r²SCAN+rVV10 run on Ru(0001) with O adatoms occupying 25% of the hcp hollow sites in a (2×2) array, reaction aniline → C6H6N* + H* (by C-H scission, on the surface's metal atoms), supercell area of 1.01 nm² finished: dTS(C–H) of the bond cleaved in the reaction = 1.61 angstrom, lower bound on ν_imag of the transition state = 868 1/cm, ZPE correction to ETS (reference: separated reactants) = -0.11 eV
transition-state theory on HSE06-D3(BJ)//r²SCAN+rVV10 run on OH-terminated amorphous Al2O3 (7.2 OH nm⁻²), reaction OH* + PhCOOH → C7H5O2* + H2O (PhCOOH = benzoic acid), 1.11 nm² surface unit cell, gas-phase pressure of 10 Pa (remark: r2SCAN+rVV10 missed its lab check on sticking probabilities; a lower path may exist; an unconfirmed saddle; includes a surface proton's move; one patch of a glass that a learned potential made; the slab has a lower form; with estimated vibrations) finished: Arrhenius activation energy at 250 °C, relative to the adsorbed state = 0.47 eV, log10 of the forward rate constant from the adsorbed state (s⁻¹) at 250 °C = 9.1
r²SCAN+rVV10 run on HF on the bare titanium (0001) surface, coverage 0.84 per nm², reacted: split into F (on Ti) and H (on Ti), 1 F-H bond opened (remark: the slab's magnetism is unchecked; the slab's magnetism is probably much exaggerated) finished: ΔEc,nl on adsorption (nonlocal dispersion term) = -0.10 eV
TASK on r²SCAN geometries run on Ge:Ga (Fd-3m, [Ga] = 6.8×10²⁰ cm⁻³, 1.56% of Ge sites), neutral dopants arranged periodically, fixed undoped r2SCAN cell, without spin-orbit interaction, Ec evaluated at L (remark: not checked against measurements) finished: shift with doping of the lowest-lying state of the split conduction band minimum (CBM) = 0.042 eV, unfolded spectral weight of the lowest component of the split conduction band minimum = 74 %, energy shift on doping of the second-lowest component of the split conduction band minimum = 0.189 eV, fraction of conduction-band-edge spectral weight in the second lowest of the split levels = 18 %
one-shot HSE06 on r²SCAN+rVV10 orbitals and geometries run on vacuum-separated ZrO2 (201) slab containing 8 cation planes and constructed from the antipolar orthorhombic structure (space group Pbca), indices based on a 10.1 × 5.3 × 5.1 Å unit cell, bare surfaces (remark: not checked against measurements; the k-mesh can miss a band edge) finished: energy from the valence band maximum to the vacuum level (average of both surfaces) = 6.80 eV, mean of the top- and bottom-surface EAs = 1.58 eV, computed band-gap energy (counting any surface states) = 5.22 eV
TASK on r²SCAN geometries run on AlN (P63mc), I3 (T2) stacking fault on (0001), repeated every 50 Å (remark: not checked against measurements) finished: computed band-gap shrinkage = 0.387 eV, valence band maximum relative to that of the perfect crystal = 0.063 eV, E_CBM − E_CBM(perfect crystal) = -0.324 eV
scalar-relativistic r²SCAN run on isolated neutral Te–Ta atom pair, lowest state found, V(r)/(Z_1Z_2e²/4πε_0r) (remark: not checked against measurements) finished: screening function at r = 0.4 Å = 0.0606, screening function at r = 0.45 Å = 0.0470, screening function at r = 0.5 Å = 0.0372, screening function at r = 0.6 Å = 0.0243, screening function at r = 0.7 Å = 0.0162, screening function at r = 0.8 Å = 0.0109
ωB97M-V//r²SCAN+rVV10 run on (010)-oriented β-Ga2O3 with a hydroxylated surface, 5.8 terminal and 5.8 bridge-bonded OH per nm², reaction O-H* + SiMe3(NMe2) → O-SiMe3* + HNMe2 (first ligand exchange), surface supercell of 1.37 nm² (remark: not checked against measurements) finished: reactant adsorption energy (negative if bound) = -0.91 eV, reaction energy from separated reactants to separated products = -1.01 eV
a collision-limit estimate on ωB97M(2)//PBE0-D3(BJ) run on gas-phase reaction AlMe2(OPh) → AlMe2 + OPh (remark: not checked against measurements) finished: common logarithm of an upper bound on the high-pressure-limit rate constant in s⁻¹ at 200 °C = -28.8, common logarithm of an upper bound on the high-pressure-limit rate constant in s⁻¹ at 300 °C = -20.5, common logarithm of an upper bound on the high-pressure-limit rate constant in s⁻¹ at 400 °C = -14.6
r²SCAN+rVV10 on rescaled r²SCAN geometries run on Pd (Fm-3m, cubic), O at a vacancy trap site, O adjacent to 3 Pd (remark: not checked against measurements; run without spin, though r2SCAN would give the crystal moments) finished: ZPE-uncorrected E_bind(O_i–vacancy) with attraction taken as positive = 0.85 eV, trapping energy of interstitial oxygen at the vacancy (positive if trapping is favourable, including r2SCAN zero-point energy) = 0.87 eV
ωB97M-V//r²SCAN+rVV10 run on fluorinated anatase TiO2(001), with 4.7 terminal F per nm², etch step HCl(g) → Cl (on 1 Ti) + H (on 1 O) (HCl splitting its H-Cl bond, starting over Ti and O), cell area 1.28 nm² (remark: not checked against measurements) finished: reactant adsorption energy before reaction (negative means binding) = -0.22 eV, product energy with respect to the separated reactants = -0.62 eV
r²SCAN-D4//ωB97X-D3(BJ) run on product complex of the gas-phase ligand exchange SiH3N(CH3)2 + Zn(C2H5)2 → SiH2(CH2CH3)(N(CH3)2) + ZnH(C2H5), singlet state (remark: not checked against measurements) finished: ΔH_298 with respect to the isolated reactants = -71.9 kJ/mol
ωB97M-V/SMD//B3LYP-D4 run on the second transition state in the aqueous cleavage of the Si-C bond of Si(CH2SiH3)2F-CH2SiH3 (a cluster model of SiC or SiCO) by OH⁻, 3 further explicit waters, etchant at 1 mol/L, associative path; at this point: Si-C breaks and H transfer finished: WBI(Si–C_leaving) = 0.18, IAO atomic charge at the Si centre = 1.71 e, partial charge on the leaving carbon from intrinsic atomic orbital analysis = -1.20 e
DFT-r2SCAN run on amorphous InGaZnO4 (cooled at 3 K/ps), O atom (bonded to 1 In, 1 Ga and 1 Zn; 3.85 Å from the defect) at interstitial H (charge -1; as a hydroxyl; nearest metals Ga at 2.4 Å, Zn at 2.5 Å, Zn at 2.9 Å, Zn at 2.9 Å and Ga at 3.1 Å) (remark: not checked against measurements; a learned potential made the glass; metals trap two of the electrons, and in HSE06 such forms are almost never as stable as charge +1; without the cell's charged background, about 0.2 eV higher per unit of positive charge; with the core hole its sign may differ) finished: initial-state O 1s core-level shift (CLS) from the mean O binding energy in the defect-free film = -0.08 eV, initial-state ΔBE(O 1s) vs. the same atom without the defect = 0.22 eV
HSE06 on r²SCAN geometries run on amorphous In-Ga mixed oxide with a molar In-to-Ga ratio of 1:1, In atom (with a share of the trapped electrons; neighbours O at 2.12, 2.31, 2.34, 2.37 and 2.48 Å; nearest metal In at 2.98 Å; 1.89 Å from the defect) at an O vacancy (charge 0; the missing O was bonded to 3 In; nearest metals In at 1.7 Å, In at 1.9 Å, In at 2.6 Å, Ga at 3.4 Å and Ga at 3.5 Å) (remark: such values missed their lab check, which had only other elements; a learned potential made the glass) finished: ¹¹⁵In quadrupolar coupling constant C_Q = -284 MHz, quadrupolar asymmetry = 0.23
rev-vdW-DF2 run on MoO((CH3)3CN) adsorbed on Mo(110) (remark: a ligand is bound by another atom than usual) finished: q_Bader(ads) = -1.74 e, ΔΦ_ads at an area of 1.12 nm² per adsorbate = -1.02 eV, wavenumber of the stiffest harmonic adsorbate mode = 3002 1/cm
PBEsol (partly with r²SCAN force constants) + T-matrix and Boltzmann transport run on monoclinic HfO2 (P21/c), interstitial Li, charge +1, no free-carrier scattering, 1e20 defects/cm³ (remark: the same calculation in r2SCAN missed its lab check on dopants that give free carriers; the defect's scattering is probably a little low; the host's anharmonic force constants fit less well than usual) finished: defect contribution to the mean phonon scattering rate at 1.5 THz = 0.93 ns⁻¹, defect contribution to the mean phonon scattering rate at 2 THz = 3.2 ns⁻¹, defect contribution to the mean phonon scattering rate at 3 THz = 31 ns⁻¹, defect contribution to the mean phonon scattering rate at 4 THz = 36 ns⁻¹, defect contribution to the mean phonon scattering rate at 6 THz = 64 ns⁻¹, defect contribution to the mean phonon scattering rate at 8 THz = 84 ns⁻¹
ωB97M-V//ωB97X-D3(BJ) run on gas-phase dissociation 1,3,5-C6H3F3⁻ → C6H2F3⁻ (SMILES Fc1[c]c(F)cc(F)c1) + H, parent molecule: 1,3,5-trifluorobenzene (remark: not checked against measurements; the ion is at best metastable) finished: dissociation energy at 0 K = 1.86 eV
r²SCAN-D4/SMD//B3LYP-D4 with 12 explicit outer waters run on the aqueous equilibrium [Ti(C2H3O2)(OH)3(H2O)] + C2H4O2 ⇌ [TiO(C2H3O2)2(H2O)2] + H2O, ligand, in any protonation state: acetate (remark: not checked against measurements, and ωB97M-V/SMD's mean absolute error on binding constants is 1.8 log units) finished: log K value for the reaction at 25 °C = 1.6
LAK on r²SCAN geometries run on amorphous In-Ga mixed oxide with a molar In-to-Ga ratio of 1:2, O atom (bonded to 1 In and 2 Ga; 3.67 Å from the defect) at interstitial H (charge -1; as H on metal; nearest metals In at 1.8 Å, In at 2.0 Å, Ga at 2.8 Å, In at 3.0 Å and In at 3.6 Å) (remark: such values missed their lab check; a learned potential made the glass; usually not the lowest form at this charge; includes a lasting rearrangement of the glass) finished: ¹⁷O quadrupole coupling C_Q (eQV_zz/h) = 5.88 MHz
LAK on r²SCAN geometries run on In-Ga-Zn oxide (amorphous, 3:1:2 metal atomic ratio), O atom (bonded to 2 In, 1 Ga and 1 Zn; 2.88 Å from the defect) at interstitial H (charge -1; as H on metal; nearest metals In at 1.8 Å, Zn at 1.8 Å, In at 2.8 Å, Zn at 2.8 Å and Zn at 3.0 Å) (remark: such values missed their lab check; a learned potential made the glass; usually not the lowest form at this charge; includes a lasting rearrangement of the glass) finished: ¹⁷O quadrupole coupling C_Q (eQV_zz/h) = 3.28 MHz
transition-state theory on PBE0-D3(BJ) on r²SCAN+rVV10 geometries run on amorphous SiBCN containing 8 atomic percent hydrogen (modeled as Si28B24N54C8H10), one NH3 molecule (remark: not checked against measurements; the glass is a bond-switching model; may hold only below about 10^-8 Pa; for the intact gas, which may also react with the glass; uncertain by an order of magnitude or more; a real film may be far more permeable; in some cells the gas only turns or shifts at the saddle, or the barrier is only a lower bound for its path, or a lower path may be missing, or counted from a lower form of the glass) finished: log10 P (P in mol m⁻¹ s⁻¹ Pa⁻¹, dilute gas, 25 °C, median of 5 cells) = -25.7
PBEsol on r²SCAN geometries run on CoSi2 (Fm-3m, cubic), interstitial Na atom (remark: not checked against measurements) finished: solution energy of Na relative to bulk Na = 2.99 eV
transition-state theory on optB88-vdW//r²SCAN+rVV10 run on amorphous SiO2 functionalized with 4.1 Si-CH3 groups per square nanometer, RuO4 adsorbed, supercell area of 1.45 nm² (remark: not checked against measurements; a lower, reacted state exists; one patch of a glass that a learned potential made; the slab may have a lower form) finished: Arrhenius activation energy of molecular desorption at 250 °C = 0.54 eV, log10 k_des (k_des in s⁻¹) for desorption of the intact molecule at 150 °C = 8.8, log10 k_des (k_des in s⁻¹) for desorption of the intact molecule at 250 °C = 10.0, log10 k_des (k_des in s⁻¹) for desorption of the intact molecule at 350 °C = 10.9, log10 k_des (k_des in s⁻¹) for desorption of the intact molecule at 450 °C = 11.4